Simulation summary

Task: estimate the HSE03 result for the (1 1 0) La$_{3}$ScZn$_{4}$ surface [P4/mmm, tetragonal] (9.8 Å thick film).
Answer: work function 3.03 eV

Q: What does r2SCAN+rVV10 give for the (1 1 0) Ti$_{2}$CrIr surface [Fm$\bar{3}$m, cubic] (8.6 Å thick film)?
A: The work function is 4.61 eV.

Task: estimate the SOGGA result for the (101) surface of Hf5TaFe4 [P4/mmm] (9.2 Å film).
Answer: work function 3.92 eV

Task: estimate the PBEsol result for the (101) surface of LaSc5Zn4 [P4/mmm] (13.1 Å film).
Answer: work function 3.58 eV